Simulation summary

When Ta6BaCs2O3Br15 (P-31c, trigonal) is calculated with r2SCAN+rVV10, the electrons per atom (filled shells, Cs 5p) is 6.0, the band centre from the Fermi level (filled shells, Cs 5p) is -8.07 eV, the electrons per atom (filled shells, Ba 5p) is 6.0, the band centre from the Fermi level (filled shells, Ba 5p) is -12.46 eV, the electrons per atom (filled shells, Ta 5d) is 3.4 and the band centre from the Fermi level (filled shells, Ta 5d) is -2.78 eV.

When AlY2Si (Pmc21, orthorhombic) is calculated with DFT-r2SCAN, the electrons per atom (filled shells, Y 4d) is 2.1, the band centre from the Fermi level (filled shells, Y 4d) is -1.66 eV, the electrons per atom (filled shells, Al 3p) is 2.3, the band centre from the Fermi level (filled shells, Al 3p) is -2.22 eV, the electrons per atom (filled shells, Si 3p) is 3.1 and the band centre from the Fermi level (filled shells, Si 3p) is -2.51 eV.

When NiIrZnSn (F-43m) is calculated with DFT-r2SCAN, the electrons per atom (filled shells, Sn 5s) is 1.4, the band centre from the Fermi level (filled shells, Sn 5s) is -9.17 eV, the electrons per atom (filled shells, Sn 5p) is 3.1 and the band centre from the Fermi level (filled shells, Sn 5p) is -4.89 eV.

We ran DFT-r2SCAN on PbCdB2O6 (R-3, rhombohedral) and found that its electrons per atom (filled shells, B 2p) is 1.0, its band centre from the valence band top (filled shells, B 2p) is -4.40 eV, its electrons per atom (filled shells, O 2p) is 5.0 and its band centre from the valence band top (filled shells, O 2p) is -2.90 eV.